r2SCAN+D3(BJ) run on RnF3 (P21/c) finished: mean radius of the first coordination shell around the radon site = 2.059 Å